Computed values

Crystal & Case & Functional & Remark & Result \\
\hline
low-cristobalite SiO$_2$(101) with 4.9 F per nm² & ligand transfer F* + PCl3 → Cl* + PFCl2, which hands Cl to a top Si atom (originally bonded to 3 O and 1 F), cell area 1.63 nm² & ωB97M-V//r2SCAN+rVV10 & not checked against measurements & adsorption energy before reaction (negative if bound) -0.37 eV; reaction energy (from the separated reactants to the separated products) 0.15 eV; reaction energy (from the separated reactants to the adsorbed products, before desorption) -0.08 eV; desorption energy of the gaseous product 0.24 eV \\
otherwise H-covered Si(001)-2×1 & reaction SiH2Br2(g) → SiH2Br* + Br* (dissociative adsorption) at neighbouring atoms of two dimers in one row (bare Si and bare Si), 2.36 nm² cell & RPBE//r2SCAN+rVV10 & not checked against measurements & adsorption energy before reaction (negative if bound) 0.11 eV; reaction energy (from the separated reactants to the product) -1.97 eV \\